Formula	System	Method	Remark	Average static dielectric constant	Static k-value in the a direction	b-axis static dielectric constant	Static k value in the c direction
perovskite SrZrO3 with 1 Nb for Zr and 1 N for O in 8 formula units	lowest arrangement found, stress-free, space group P1, pseudocubic axes a ≤ b ≤ c, single domain at 0 K and fixed strain	PBEsol	the same calculation in r2SCAN+rVV10 missed its lab check; the cell is polar, so this may be a frozen ferroelectric's response	41.8	46.0	41.4	37.9